DFT results

DFT (PBEsol) run on ordered Ga0.25Al0.75N (P-43m), under biaxial strain of -3% in the (001) plane (remark: without LO-TO splitting) finished: highest zone-center phonon = 740 cm-1
DFT-LDA run on Ti2SnHfO8 (P2) (remark: doubtful) finished: hole mass (harmonic mean over directions) = 2.585 m_e
PET-MAD-S 1.6 (machine-learned potential) run on cesium fluorosilicate (Cs2SiF6) (Fm-3m), uniaxial strain ∥ [111]: +1% finished: energy relative to the unstrained cell = 0.109 meV/atom, uniaxial stress, positive in tension = 0.194 GPa
PET-OMAD-S (machine-learned potential) run on AlCuRu2 (Pmn2_1), under biaxial strain of +1.5% in the (001) plane finished: volume = 13 Å³/atom
r2SCAN+D3(BJ) run on Mg3Zn2O5 (R-3m) finished: electron effective mass = 0.33 m_e
r2SCAN+D3(BJ) run on Ge2O3H2 (R-3), under +1.5% shear between [11-20] and [1-100] finished: calculated band gap = 4.9 eV
WC run on AcH2 (Fm-3m), -2.25% uniaxial strain along [111], other dimensions held finished: calculated band gap = 0.0 eV
DFT (PBEsol) run on ordered AuGa0.5Al1.5 (Pmmm) finished: calculated band gap = 0.0 eV